| crystal | case | theory | remark | ¹¹⁵In isotropic hyperfine coupling constant [MHz] | smallest-magnitude principal value of the ¹¹⁵In hyperfine tensor [MHz] | ¹¹⁵In hyperfine interaction along the principal axis of second-strongest coupling [MHz] | largest-magnitude principal value of the ¹¹⁵In hyperfine tensor [MHz] |
|---|---|---|---|---|---|---|---|
| a-InGaZnO₄ at a low density of 5.53 g/cm³ | In atom (neighbours O at 2.03, 2.10, 2.12, 2.15 and 2.21 Å; nearest metal Ga at 2.91 Å; 3.0 Å from the defect) at an O vacancy (charge +1; the missing O was bonded to 3 In and 1 Ga; nearest metals Ga at 2.2 Å, In at 2.3 Å, In at 2.4 Å, In at 2.8 Å and In at 3.0 Å) | LAK on r2SCAN geometries | not checked against measurements; a learned potential made the glass; the isotropic part lacks core polarization; this form is never the stable one in HSE06 | -28.9 | -28.2 | -28.7 | -29.7 |